DFT results

| Crystal | Symmetry | System | Theory | Substitution energy [eV] |
|---|---|---|---|---|
| rhombohedral potassium niobate | R3m | Pb substituting for K, 1 in every 7 substituted | DFT (PBEsol) | 2.03 |